Simulation summary

At the mBJ level, sodium chromium oxide (NaCrO$_2$) in C2/m (remark: doubtful) shows an effective mass of electrons of 1.95 m₀.
According to PET-OMat-S (machine-learned potential), zinc germanium dinitride (ZnGeN$_2$) in P3m1 has an E$_{form}$ of -0.06 eV/atom.
According to DFT (r2SCAN), Ru$_2$NbTi in Fm$\bar{3}$m (P = 5 GPa) (remark: doubtful) has a density of states N(E) averaged over approximately E$_F$ ± 0.2 eV of 0.755 states/eV per atom.
According to PBE+D3(BJ), AlCl3 in C2/m (at 1 GPa) has a lowest optical phonon frequency at Γ (imaginary shown as negative) of 118.2 1/cm, an average electronic part of the relative permittivity of 3.224 and an orientationally averaged refractive index in the long-wavelength limit of 1.796. In the lab, AlCl3 (C2/m) at ambient pressure shows a refractive index of 1.56 (at 589 nm).